Simulation summary

Si(110) surface with its remaining dangling bonds terminated by H, reaction GeH3C4H9(g) → GeH2C4H9* + H* (dissociative adsorption) at two bonded surface atoms (bare Si and bare Si), 1.25 nm² simulation cell by r²SCAN+rVV10 (remark: this method missed its lab check on barriers; other bonds change too; the product isn't quite the equation's) => reverse barrier 1.06 eV
α-quartz SiO2(0001) with 9.7 geminal silanols per nm², etch step (*O)2SiF2 + HCl(g) → (*O)SiClF2 + *OH (HCl breaking the Si-O back bond), 1.44 nm² cell by ωB97M-V//r²SCAN+rVV10 (remark: r2SCAN+rVV10 missed its lab check on barriers; a higher saddle may lie on the way; the saddle covers only a later part of the step; the saddle covers only part of the step) => reverse barrier 0.49 eV